[the study of a molecule's splitting in DFT (r²SCAN, on a path from the gas that only a learned potential relaxed)] L12 Ni3Sn(111) surface (remark: on (111)): activation barrier Ea for dissociative adsorption of H2S(g) calculated with the r2SCAN functional = 0.00 eV
[r²SCAN] AsPd6Si2(11-21) surface (P-62m, hexagonal) (remark: on the PdAs side of (11−21)): activation barrier Ea for dissociative adsorption of H2S(g) calculated with the r2SCAN functional = 0.00 eV